* Zr6Zn5In (space group Immm, orthorhombic), (001) surface, 13.1 Å thick layer: r²SCAN+SOC near-Fermi-level density of states (DOS, window half-width ≈ 0.2 eV) 0.826 states/eV per atom
* VNi3 (space group P63/mmc, hexagonal), (0001) surface, 8.2 Å thick layer: HSE06 near-Fermi-level density of states (DOS, window half-width ≈ 0.2 eV) 0.422 states/eV per atom
* PdNi3 (space group R-3m, rhombohedral), (10-10) surface, 4.4 Å thick layer: r²SCAN near-Fermi-level density of states (DOS, window half-width ≈ 0.2 eV) 0.891 states/eV per atom, DOS spin polarization near E_F -68.26 %, largest atomic spin magnetic moment 1.061 μ_B
* RhAg8 (space group I4/mmm, tetragonal): N12 near-Fermi-level density of states (DOS, window half-width ≈ 0.2 eV) 0.388 states/eV per atom
* YHfP2, (11-20) thin film, roughly 8 angstroms thick, using the ordered phase's crystallographic axes, outermost yttrium atoms replaced by lutetium: HSE06 near-Fermi-level density of states (DOS, window half-width ≈ 0.2 eV) 0.321 states/eV per atom
* La2PdGe2 (space group C2/m, monoclinic), (010) surface, 4.4 Å thick layer: rev-vdW-DF2 near-Fermi-level density of states (DOS, window half-width ≈ 0.2 eV) 0.655 states/eV per atom
* Y3Sb2Te, (10-10) thin film, approx. thickness: 11 Å, orientation: {211} (parent cubic basis), substitution: Lu for outermost Y: vdW-DF-cx near-Fermi-level density of states (DOS, window half-width ≈ 0.2 eV) 0.624 states/eV per atom
* HfTiNb2Ge2 (space group I4mm), (100) surface, 5.7 Å film: PBEsol near-Fermi-level density of states (DOS, window half-width ≈ 0.2 eV) 1.110 states/eV per atom
* Ta2Ru3Al (space group P4/mmm, tetragonal): r²SCAN near-Fermi-level density of states (DOS, window half-width ≈ 0.2 eV) 0.761 states/eV per atom
* CaPt2GaSi (space group P4/nmm), (100) surface, 6.2 Å film: HSE06 near-Fermi-level density of states (DOS, window half-width ≈ 0.2 eV) 0.328 states/eV per atom
* Hf2ZnSi (space group P21/m), (110) surface, 8.9 Å film: r²SCAN near-Fermi-level density of states (DOS, window half-width ≈ 0.2 eV) 0.644 states/eV per atom
* BaPdIn (space group C2/m, monoclinic): MS1 near-Fermi-level density of states (DOS, window half-width ≈ 0.2 eV) 0.651 states/eV per atom